First-principles data

crystal; symmetry; method; result
MnTiO3; R3c; r2SCAN+U and HSE06; "maximum longitudinal piezoelectric modulus e 3.43 C m⁻²; maximum longitudinal piezoelectric strain constant 23.0 pC/N; max. piezo charge constant d (shear mode) 44.1 pC/N; unsigned hydrostatic piezo coefficient dh 12.1 pC/N; largest longitudinal open-circuit electric field per unit uniaxial stress 68.4 mV m/N; maximum k_t² 17.3 %"
MnZrF₆·5H₂O; #5; r2SCAN+U+rVV10 and HSE06; maximum longitudinal piezoelectric modulus e 0.14 C m⁻²
Na₂BaPbO₄; #121; DFT-r2SCAN; "maximum longitudinal piezoelectric modulus e 1.24 C m⁻²; unsigned hydrostatic piezo coefficient dh 0.0 pC/N; maximum k_t² 14.6 %; highest thickness-shear piezoelectric coupling K² 70.3 %; largest effective transverse piezoelectric coefficient of a clamped film 3.25 C m⁻²; maximum piezoelectric energy-harvesting figure of merit (FOM) 57.6 GPa"
germanium(IV) oxide; #5; DFT-r2SCAN; "maximum longitudinal piezoelectric modulus e 0.15 C m⁻²; maximum longitudinal piezoelectric strain constant 3.4 pC/N; max. piezo charge constant d (shear mode) 11.6 pC/N; unsigned hydrostatic piezo coefficient dh 0.3 pC/N; largest longitudinal open-circuit electric field per unit uniaxial stress 75.0 mV m/N; maximum k_t² 0.9 %"
half-Heusler TiNiSn; F-43m; DFT-r2SCAN; "maximum longitudinal piezoelectric modulus e 0.88 C m⁻²; maximum longitudinal piezoelectric strain constant 6.0 pC/N; max. piezo charge constant d (shear mode) 10.4 pC/N; unsigned hydrostatic piezo coefficient dh 0.0 pC/N; largest longitudinal open-circuit electric field per unit uniaxial stress 23.0 mV m/N; maximum k_t² 1.3 %"
Ba₅Ir₂O₁₀; #20; PBEsol+U; "maximum longitudinal piezoelectric modulus e 0.08 C m⁻²; maximum longitudinal piezoelectric strain constant 1.3 pC/N; max. piezo charge constant d (shear mode) 3.5 pC/N; unsigned hydrostatic piezo coefficient dh 0.0 pC/N; largest longitudinal open-circuit electric field per unit uniaxial stress 5.5 mV m/N; maximum k_t² 0.0 %"
BaNiIrO₆; #149; r2SCAN+U and HSE06; "maximum longitudinal piezoelectric modulus e 0.10 C m⁻²; maximum longitudinal piezoelectric strain constant 2.4 pC/N; max. piezo charge constant d (shear mode) 10.1 pC/N; unsigned hydrostatic piezo coefficient dh 0.0 pC/N; largest longitudinal open-circuit electric field per unit uniaxial stress 16.8 mV m/N; maximum k_t² 0.0 %"
La3CuGeSe7; P63; r2SCAN+rVV10 and r2SCAN; "maximum longitudinal piezoelectric modulus e 0.61 C m⁻²; maximum longitudinal piezoelectric strain constant 13.9 pC/N; max. piezo charge constant d (shear mode) 17.9 pC/N; unsigned hydrostatic piezo coefficient dh 1.1 pC/N; largest longitudinal open-circuit electric field per unit uniaxial stress 85.0 mV m/N; maximum k_t² 2.7 %"
HfZr₂Pt₄Sb₄; #121; DFT-r2SCAN; "maximum longitudinal piezoelectric modulus e 0.05 C m⁻²; maximum longitudinal piezoelectric strain constant 0.4 pC/N; max. piezo charge constant d (shear mode) 0.9 pC/N; unsigned hydrostatic piezo coefficient dh 0.0 pC/N; largest longitudinal open-circuit electric field per unit uniaxial stress 2.6 mV m/N; maximum k_t² 0.0 %"
CuInSnSe4; I-4; r2SCAN+rVV10 and r2SCAN; "maximum longitudinal piezoelectric modulus e 0.25 C m⁻²; maximum longitudinal piezoelectric strain constant 5.4 pC/N; max. piezo charge constant d (shear mode) 13.2 pC/N; unsigned hydrostatic piezo coefficient dh 0.0 pC/N; largest longitudinal open-circuit electric field per unit uniaxial stress 49.8 mV m/N; maximum k_t² 0.9 %"
AgAl5Se8; P-42m; r2SCAN+rVV10 and r2SCAN; "maximum longitudinal piezoelectric modulus e 0.13 C m⁻²; maximum longitudinal piezoelectric strain constant 2.7 pC/N; max. piezo charge constant d (shear mode) 5.0 pC/N; unsigned hydrostatic piezo coefficient dh 0.0 pC/N; largest longitudinal open-circuit electric field per unit uniaxial stress 37.4 mV m/N; maximum k_t² 0.4 %"
LaMgFeSnO6; Pc; r2SCAN+U and HSE06; "maximum longitudinal piezoelectric modulus e 0.79 C m⁻²; maximum longitudinal piezoelectric strain constant 4.2 pC/N; max. piezo charge constant d (shear mode) 7.8 pC/N; unsigned hydrostatic piezo coefficient dh 1.8 pC/N; largest longitudinal open-circuit electric field per unit uniaxial stress 18.8 mV m/N; maximum k_t² 0.8 %"
K2CuP2O7; P-421m; r2SCAN and HSE06; "maximum longitudinal piezoelectric modulus e 0.02 C m⁻²; maximum longitudinal piezoelectric strain constant 0.7 pC/N; max. piezo charge constant d (shear mode) 2.5 pC/N; unsigned hydrostatic piezo coefficient dh 0.0 pC/N; largest longitudinal open-circuit electric field per unit uniaxial stress 14.8 mV m/N; maximum k_t² 0.0 %"
Y3NiAlS7; P63; r2SCAN and HSE06; "maximum longitudinal piezoelectric modulus e 0.88 C m⁻²; maximum longitudinal piezoelectric strain constant 9.7 pC/N; max. piezo charge constant d (shear mode) 9.9 pC/N; unsigned hydrostatic piezo coefficient dh 4.6 pC/N; largest longitudinal open-circuit electric field per unit uniaxial stress 70.3 mV m/N; maximum k_t² 4.9 %"
ZnTiSiO5; Cc; DFT-r2SCAN; "maximum longitudinal piezoelectric modulus e 2.51 C m⁻²; maximum longitudinal piezoelectric strain constant 15.3 pC/N; max. piezo charge constant d (shear mode) 23.4 pC/N; unsigned hydrostatic piezo coefficient dh 9.7 pC/N; largest longitudinal open-circuit electric field per unit uniaxial stress 81.6 mV m/N; maximum k_t² 15.0 %"
barium copper tin selenide; #40; r2SCAN+rVV10 and r2SCAN; "maximum longitudinal piezoelectric modulus e 0.17 C m⁻²; maximum longitudinal piezoelectric strain constant 3.5 pC/N; max. piezo charge constant d (shear mode) 9.9 pC/N; unsigned hydrostatic piezo coefficient dh 3.7 pC/N; largest longitudinal open-circuit electric field per unit uniaxial stress 32.4 mV m/N; maximum k_t² 0.4 %"
Ru2SeS3; P21; DFT-r2SCAN; "maximum longitudinal piezoelectric modulus e 0.10 C m⁻²; maximum longitudinal piezoelectric strain constant 0.3 pC/N; max. piezo charge constant d (shear mode) 0.6 pC/N; unsigned hydrostatic piezo coefficient dh 0.2 pC/N; largest longitudinal open-circuit electric field per unit uniaxial stress 1.5 mV m/N; maximum k_t² 0.0 %"
GdInO3; P63cm; DFT-PBEsol; "maximum longitudinal piezoelectric modulus e 0.05 C m⁻²; maximum longitudinal piezoelectric strain constant 0.5 pC/N; max. piezo charge constant d (shear mode) 0.7 pC/N; unsigned hydrostatic piezo coefficient dh 0.2 pC/N; largest longitudinal open-circuit electric field per unit uniaxial stress 4.4 mV m/N; maximum k_t² 0.0 %"
Ba₅Bi₂O₁₀; #9; DFT-r2SCAN; "maximum longitudinal piezoelectric modulus e 0.53 C m⁻²; maximum longitudinal piezoelectric strain constant 6.0 pC/N; unsigned hydrostatic piezo coefficient dh 5.3 pC/N; largest longitudinal open-circuit electric field per unit uniaxial stress 29.4 mV m/N; maximum k_t² 1.2 %; highest thickness-shear piezoelectric coupling K² 0.9 %"
NH₄V(HPO₃)₂; #36; r2SCAN+U+rVV10 and HSE06; "maximum longitudinal piezoelectric modulus e 0.30 C m⁻²; maximum longitudinal piezoelectric strain constant 7.8 pC/N; max. piezo charge constant d (shear mode) 15.0 pC/N; unsigned hydrostatic piezo coefficient dh 5.6 pC/N; largest longitudinal open-circuit electric field per unit uniaxial stress 149 mV m/N; maximum k_t² 3.6 %"
defect chalcopyrite HgAl₂Se₄; #82; DFT-r2SCAN; "maximum longitudinal piezoelectric modulus e 0.30 C m⁻²; maximum longitudinal piezoelectric strain constant 5.4 pC/N; max. piezo charge constant d (shear mode) 9.9 pC/N; unsigned hydrostatic piezo coefficient dh 0.0 pC/N; largest longitudinal open-circuit electric field per unit uniaxial stress 53.9 mV m/N; maximum k_t² 1.2 %"
ordered PbZr₀.₂Ti₀.₈O₃; #35; DFT-r2SCAN; "maximum longitudinal piezoelectric modulus e 4.22 C m⁻²; maximum longitudinal piezoelectric strain constant 100 pC/N; max. piezo charge constant d (shear mode) 85.3 pC/N; unsigned hydrostatic piezo coefficient dh 62.7 pC/N; largest longitudinal open-circuit electric field per unit uniaxial stress 237 mV m/N; maximum k_t² 49.2 %"
ordered Mg₀.₂₅Cd₀.₇₅O; #215; DFT-r2SCAN; "maximum longitudinal piezoelectric modulus e 1.00 C m⁻²; maximum longitudinal piezoelectric strain constant 13.3 pC/N; max. piezo charge constant d (shear mode) 23.1 pC/N; unsigned hydrostatic piezo coefficient dh 0.0 pC/N; largest longitudinal open-circuit electric field per unit uniaxial stress 129 mV m/N; maximum k_t² 6.9 %"
half-Heusler TiPtGe; -; DFT-r2SCAN; "maximum longitudinal piezoelectric modulus e 0.00 C m⁻²; maximum longitudinal piezoelectric strain constant 0.0 pC/N; max. piezo charge constant d (shear mode) 0.0 pC/N; unsigned hydrostatic piezo coefficient dh 0.0 pC/N; largest longitudinal open-circuit electric field per unit uniaxial stress 0.0 mV m/N; maximum k_t² 0.0 %"